Calculated properties

| Crystal | Space group | Case | Functional | Remark | Result |
|---|---|---|---|---|---|
| cubic Ti₄C₃N | Pm3̄m | - | DFT (r2SCAN) | - | volume 9.9 Å³/atom |
| cubic Nd₃S₄ (neodymium sulfide) | I4̄3d | (100)-oriented surface, terminated by a half layer of S, with Nd beneath | DFT (r2SCAN) | - | work function 2.87 eV |
| rhombohedral CaIn₂As₂ (calcium indium arsenide) | R3̄m | (101̄4)-oriented surface, In-terminated, with As beneath, from the bulk band edges | hybrid DFT (HSE06) | - | electron affinity 3.05 eV |
| barite-type SrSO₄ | - | N_O center, crystallographic site 8d, x/a = 0.08, y/b = 0.02, z/c = 0.81 | r2SCAN with HSE06 band edges | - | transition level above valence band (+2/+1) 1.35 eV; transition level below conduction band (+2/+1) 6.74 eV; transition level above valence band (+1/0) 1.59 eV; transition level below conduction band (+1/0) 6.50 eV; transition level above valence band (0/-1) 2.72 eV; transition level below conduction band (0/-1) 5.37 eV |
| Ba2TiS4 | P21/m | S vacancy, site 4f at -0.01 0.01 0.72, in the growth that favours it most | r2SCAN+rVV10 with HSE06 band edges | further charges may be stable | formation energy with Fermi level in mid gap 1.92 eV |
| TaVC | P3̄m1 | substitutionally disordered alloy | DFT (r2SCAN) | - | formation energy -0.58 eV/atom |
| trigonal ZnFeIrO₆ (zinc iron iridium oxide) | P3̄1c | (101̄2)-oriented surface, O-terminated, with 2 O, O and FeIr beneath, from the bulk band edges | hybrid DFT (HSE06) | - | electron affinity 5.88 eV |
| Sr2ZnS3 | Pnma | N on S's site, site 4c at 0.01 0.25 0.4 | r2SCAN with HSE06 band edges | - | transition level above valence band (+3/+2) 0.27 eV; transition level below conduction band (+3/+2) 3.11 eV; transition level above valence band (0/-1) 1.32 eV; transition level below conduction band (0/-1) 2.06 eV |
| Ba3Al2As4 | Pnma | (001) surface, ending in As over 2 Al, from the bulk band edges | hybrid DFT (HSE06) | - | electron affinity 3.29 eV |
| cubic GaAs (gallium arsenide) | F4̄3m | Ru hopping between interstitial positions, zinc-blende, neutral, unpaired electrons: 2 | hybrid DFT (HSE06) | The search reached its limit of time before it had tried every likely hop, so a lower path is likelier than usual | migration barrier (in all three dimensions) 0.92 eV |
| D019 PtCo₃ | P6₃/mmc | dilute Ge dopant | DFT (r2SCAN) | it replaces Co; with a chemical potential of -0.1 eV for the replaced atom | heat of solution from its element 0.06 eV |
| powellite (MoCaO₄) | - | neutral Vac_Ca center, under calcium-rich conditions | DFT (r2SCAN) | - | change of net moment 0.0 μB |